First-principles data

ordered Sr0.5Ca0.5H2 (Pmc21), (010) slab, film thickness 13.9 Å by DFT (LDA) (remark: doubtful: it includes the strain energy of another functional's geometry) -> surface energy 0.79 J/m²
germanium dioxide (I41/amd), (001) slab, film thickness 4.6 Å by PBE+D3 -> surface energy 1.91 J/m²
yttrium niobate (P2/c), (001) slab, film thickness 10.5 Å by MACE-MPA-0+D3(BJ) (machine-learned potential) (remark: doubtful: the cells may differ in a second way, such as a distortion that only some of them made, so their differences needn't come from the stated change) -> surface energy 1.15 J/m²
Ge2 N3 Na1 (Cmc21), (110) slab, film thickness 15.1 Å by r2SCAN+rVV10 -> surface energy 1.42 J/m²
cuprite cuprous oxide, (111) slab, film thickness 5.0 Å by DFT-PBEsol (remark: doubtful: it includes the strain energy of another functional's geometry) -> surface energy 0.94 J/m²
nickel chromium telluride NiCr2Te4 (C2/m), (001) slab, film thickness 17.9 Å by DFT-PBE -> surface energy 0.85 J/m²
B20 manganese monosilicide, (001) slab, film thickness 4.5 Å by DFT-PBEsol -> surface energy 2.45 J/m²
gallium nitride, (10-10) slab, film thickness 5.6 Å by Stillinger-Weber (force field) -> surface energy 2.09 J/m²
chromium (Im-3m), (110) slab, film thickness 16.1 Å by DFT-PBE (remark: doubtful) -> surface energy 3.25 J/m² [measured: Cr (Im-3m): mean surface energy = 2.3 J/m² (solid at melting point)]
NaCl-type indium phosphide, (110) slab, film thickness 7.7 Å by PET-OMat-S (machine-learned potential) -> surface energy 0.51 J/m² [measured: InP (F-43m): surface energy = 0.86 J/m² (single crystal, (110) face, indentation bend fracture)]
beryllium cadmium tin phosphide BeCdSn2P4 (I-4), (100) slab, film thickness 8.5 Å by PET-OMAD-S (machine-learned potential) -> surface energy 0.81 J/m²
wurtzite beryllium selenide, (11-20) slab, film thickness 11.0 Å by DFT (LDA) (remark: doubtful: it includes the strain energy of another functional's geometry) -> surface energy 0.66 J/m²
titanium tungsten nitride TiWN (P3m1), (11-20) slab, film thickness 7.5 Å by DFT-PBE -> surface energy 2.66 J/m²
FeNiSi2 (Pmn21), (010) surface, 10.6 Å film by MACE-MPA-0 (machine-learned potential) -> surface energy 2.42 J/m²
double perovskite strontium magnesium tungstate (I4/m), (100) slab, film thickness 8.3 Å by DFT-r2SCAN -> surface energy 1.52 J/m²
nickel monosilicide (Pmmn), (100) slab, film thickness 13.3 Å by MACE-MPA-0 (machine-learned potential) (remark: doubtful) -> surface energy 1.66 J/m²
barium germanide Ba3Ge2 (P43212), (100) slab, film thickness 9.4 Å by PET-MAD-S 1.6 (machine-learned potential) -> surface energy 0.59 J/m²
cesium hexafluoronickelate(IV) (Fm-3m), (110) slab, film thickness 6.2 Å by PET-OMAD-S (machine-learned potential) -> surface energy 0.14 J/m²
aluminum, (111) slab, film thickness 9.2 Å by EAM (force field) -> surface energy 0.87 J/m² [measured: Al (Fm-3m): mean surface energy = 1.14 J/m² (in ultra high vacuum or helium)]
Ge2STe (Cm), (010) surface, 4.0 Å film by DFT-PBE -> surface energy 0.16 J/m²
CuPt-ordered InAlP2 (R3m), (11-20) surface, 4.0 Å film by DFT-PBEsol -> surface energy 0.66 J/m²
YIn2N3 (Immm), (010) surface, 9.6 Å film by rev-vdW-DF2 -> surface energy 1.05 J/m²
chalcopyrite magnesium silicon nitride, (110) slab, film thickness 8.2 Å by DFT-r2SCAN (remark: doubtful: it includes the strain energy of another functional's geometry) -> surface energy 2.25 J/m²
As1 I1 Sn2 (R-3m), (11-20) slab, film thickness 4.2 Å by DFT-PBE (remark: doubtful: it includes the strain energy of another functional's geometry) -> surface energy 0.17 J/m²
1T-Li2MnO2, (0001) slab, film thickness 15.7 Å by SevenNet-l3i5 (machine-learned potential) -> surface energy 0.48 J/m²
C40 molybdenum disilicide, (0001) slab, film thickness 8.8 Å by SCAN (remark: doubtful: it includes the strain energy of another functional's geometry) -> surface energy 2.25 J/m²
Ti-Ni-Al compound TiNi2Al3 (P-3m1), (10-10) slab, film thickness 7.2 Å by r2SCAN+rVV10 (remark: doubtful: it includes the strain energy of another functional's geometry) -> surface energy 1.62 J/m²
Ge1 Si1 W1 (I4mm), (100) slab, film thickness 8.1 Å by DFT-PBEsol -> surface energy 2.55 J/m²
hübnerite (manganese tungstate), (001) slab, film thickness 7.5 Å by PBE+U (remark: doubtful: it includes the strain energy of another functional's geometry) -> surface energy 0.95 J/m²
cobalt nickel silicide Co2NiSi6 (I4/mmm), (101) slab, film thickness 3.7 Å by DFT-PBE -> surface energy 1.53 J/m²
t-hafnium oxide, (100) slab, film thickness 9.0 Å by rVV10 (remark: doubtful: it includes the strain energy of another functional's geometry) -> surface energy 1.86 J/m²
β-Si3N4 (P63/m), (0001) surface, 7.3 Å film by PET-MAD-S 1.6+D3(BJ) (machine-learned potential) -> surface energy 3.24 J/m² [measured: Si3N4 (phase not stated): mean surface energy = 1.8 J/m² (clean powder surface)]